At the GGA-PBEsol level, orthorhombic MnAl₆ shows a density of states within about 0.4 eV of the Fermi energy of 0.342 states/eV per atom.

At the r2SCAN+SOC level, TiWPt2Si4 [P4/mmm] shows a density of states within about 0.4 eV of the Fermi energy of 0.438 states/eV per atom.

According to r2SCAN+SOC, a neutral Au vacancy in AuCu2InS4 [I-42m] (32-atom cell) (remark: doubtful: the average over energy may be far from the value at the Fermi level itself, and can even change the other way) has a density of states within about 0.4 eV of the Fermi energy of 0.629 states/eV per atom.

According to r2SCAN+D3(BJ)-ATM, the Au_Mo defect in trigonal Mo₂C [P3̄1m] (1 in 18) has a density of states within about 0.4 eV of the Fermi energy of 0.568 states/eV per atom.

According to optB86b-vdW, a neutral Ge-on-Ga antisite in LaZn2GaGe [P4/nmm] (40-atom cell) has a density of states within about 0.4 eV of the Fermi energy of 0.286 states/eV per atom.

At the r²SCAN level, Lu substituting for Au in A15 Ta3Au [Pm-3n] (1 in 8) shows a density of states within about 0.4 eV of the Fermi energy of 1.012 states/eV per atom.

At the HSE level, the neutral V_In defect (10-fold site) in orthorhombic Sr₂In₃ [Fdd2] (30-atom cell) shows a density of states within about 0.4 eV of the Fermi energy of 0.442 states/eV per atom.

At the rev-vdW-DF2 level, monoclinic MgSc₂Br₆ [C2/m] shows a density of states within about 0.4 eV of the Fermi energy of 0.509 states/eV per atom.